{"compound": "ordered Mg0.5Cd0.5Te", "space_group": "P3m1, no. 156", "method": "r2SCAN+SOC", "remark": "The undoped crystal's own electrons and holes change the coefficient by 10 μV/K or more up to 10¹⁸ per cm³ at 900 K, and the second set's often at heavier doping and lower temperature too. Those values hang on the gap, and on giving electrons and holes the same relaxation time. r2SCAN usually makes a gap too narrow. HSE06 gives these bands a gap of 1.52 eV", "Seebeck tensor component Saa at 600 K without doping [μV/K]": -776, "Seebeck tensor component Saa at 900 K without doping [μV/K]": -533, "Sc (undoped, 600 K) [μV/K]": -223, "Sc (undoped, 900 K) [μV/K]": -152}
{"compound": "ordered Mg0.5Zn0.5SiAs2", "space_group": "I-4, no. 82", "method": "HSE06+SOC", "Seebeck tensor component Saa at 900 K without doping [μV/K]": -351, "Sc (undoped, 900 K) [μV/K]": -117}
{"compound": "strontium magnesium bismuth antimonide (Sr2MgBiSb)", "space_group": "Cmc21, no. 36", "method": "HSE06+SOC", "Seebeck tensor component Saa at 600 K without doping [μV/K]": -386, "Seebeck tensor component Saa at 900 K without doping [μV/K]": -290, "undoped b-axis Seebeck coefficient at 600 K [μV/K]": -122, "undoped b-axis Seebeck coefficient at 900 K [μV/K]": -42, "Sc (undoped, 600 K) [μV/K]": 178, "Sc (undoped, 900 K) [μV/K]": 102}
{"compound": "Y4N2SeS2", "space_group": "C2/m, no. 12", "method": "r2SCAN+SOC", "Seebeck coefficient S of the undoped material at 900 K [μV/K]": 144}
{"compound": "yttrium niobium rhodium antimonide (YNbRh2Sb2)", "space_group": "Pmn21, no. 31", "method": "r2SCAN+SOC", "remark": "The undoped crystal's own electrons and holes change the coefficient by 10 μV/K or more up to 10¹⁸ per cm³ at 600 K and up to 10¹⁹ at 900 K, and the second set's often at heavier doping and lower temperature too. Those values hang on the gap, and on giving electrons and holes the same relaxation time. HSE06 gives these bands a gap of 1.07 eV", "Seebeck coefficient S of the undoped material at 600 K [μV/K]": -16, "Seebeck coefficient S of the undoped material at 900 K [μV/K]": -44}
{"compound": "Tl3SbS3", "space_group": "R3m, no. 160", "method": "r2SCAN+SOC", "remark": "The undoped crystal's own electrons and holes change the coefficient by 10 μV/K or more up to 10¹⁸ per cm³ at 900 K, and the second set's often at heavier doping and lower temperature too. Those values hang on the gap, and on giving electrons and holes the same relaxation time. r2SCAN usually makes a gap too narrow. HSE06 gives these bands a gap of 1.58 eV", "Seebeck tensor component Saa at 900 K without doping [μV/K]": -336, "Sc (undoped, 900 K) [μV/K]": -387}
{"compound": "Ca4AsNSe", "space_group": "I4mm, no. 107", "method": "r2SCAN+SOC", "Seebeck coefficient S of the undoped material at 600 K [μV/K]": -299, "Seebeck coefficient S of the undoped material at 900 K [μV/K]": -215}
{"compound": "silver bismuth titanium sulfide (Ag3Bi3TiS8)", "space_group": "R-3m, no. 166", "method": "HSE06+SOC", "Seebeck tensor component Saa at 600 K without doping [μV/K]": 549, "Seebeck tensor component Saa at 900 K without doping [μV/K]": 421, "Sc (undoped, 600 K) [μV/K]": 569, "Sc (undoped, 900 K) [μV/K]": 431}
{"compound": "ordered In0.5Al0.5Sb", "space_group": "R3m, no. 160", "method": "r2SCAN+SOC", "remark": "The undoped crystal's own electrons and holes change the coefficient by 10 μV/K or more up to 10¹⁸ per cm³ at 900 K, and the second set's often at heavier doping and lower temperature too. Those values hang on the gap, and on giving electrons and holes the same relaxation time. r2SCAN usually makes a gap too narrow. HSE06 gives these bands a gap of 0.91 eV", "Seebeck coefficient S of the undoped material at 600 K [μV/K]": -253, "Seebeck coefficient S of the undoped material at 900 K [μV/K]": -201}
{"compound": "copper zinc tin sulfide (Cu2ZnSnS4)", "space_group": "P-42c, no. 112", "method": "HSE06+SOC", "Seebeck coefficient S of the undoped material at 900 K [μV/K]": -384}
{"compound": "calcium gallium antimonide (Ca5Ga2Sb6)", "space_group": "Pbam, no. 55", "method": "HSE06+SOC", "Seebeck coefficient S of the undoped material at 300 K [μV/K]": -101, "Seebeck coefficient S of the undoped material at 600 K [μV/K]": -57, "Seebeck coefficient S of the undoped material at 900 K [μV/K]": -34}
{"compound": "Sn2Sb2Te5", "space_group": "P-3m1, no. 164", "method": "HSE06+SOC", "Seebeck tensor component Saa at 300 K without doping [μV/K]": 78, "Seebeck tensor component Saa at 600 K without doping [μV/K]": 119, "Seebeck tensor component Saa at 900 K without doping [μV/K]": 94, "Sc (undoped, 300 K) [μV/K]": 223, "Sc (undoped, 600 K) [μV/K]": 375, "Sc (undoped, 900 K) [μV/K]": 304}
{"compound": "barium silver phosphide (BaAgP)", "space_group": "P63/mmc, no. 194", "method": "HSE06+SOC", "Seebeck coefficient S of the undoped material at 600 K [μV/K]": 274, "Seebeck coefficient S of the undoped material at 900 K [μV/K]": 194}
{"compound": "Cu3AsSe2S2", "space_group": "C2, no. 5", "method": "r2SCAN+SOC", "remark": "The undoped crystal's own electrons and holes change the coefficient by 10 μV/K or more up to 10²¹ per cm³ at 300 K, up to 10²¹ at 600 K and up to 10²¹ at 900 K, and the second set's often at heavier doping and lower temperature too. Those values hang on the overlap, and on giving electrons and holes the same relaxation time. r2SCAN can close a real gap. HSE06 gives these bands a gap of 0.21 eV", "Seebeck coefficient S of the undoped material at 300 K [μV/K]": 29, "Seebeck coefficient S of the undoped material at 600 K [μV/K]": 43, "Seebeck coefficient S of the undoped material at 900 K [μV/K]": 49}
{"compound": "MgAg2SiSe3S", "space_group": "Cm, no. 8", "method": "r2SCAN+SOC", "undoped thermopower at 900 K with ∇T along the direction of best electrical conduction [μV/K]": -391, "Seebeck coeff. (intrinsic, 2nd most conductive direction, 900 K) [μV/K]": -644, "900 K undoped thermopower along the axis of third-highest σ [μV/K]": -715}
{"compound": "hexagonal lithium phosphide", "method": "HSE06+SOC", "Seebeck coefficient S of the undoped material at 900 K [μV/K]": -380}